DFT results

crystal & system & method & remark & core-level C 1s binding-energy shift (relative to C bonded to 2 H, O and C in gaseous BuOH) [eV] \\
\hline
(101)-oriented α-cristobalite SiO$_{2}$ with a single-silanol surface concentration of 4.9 × 10¹⁴ cm⁻² & C atom (in a molecule with no bond to the surface; bonded to 2 H, O and C) of intact adsorbed BuOH, coverage 0.61 × 10¹⁴ cm⁻² & HSE06 ΔSCF on r2SCAN+rVV10 geometries & not checked against measurements & 0.19 \\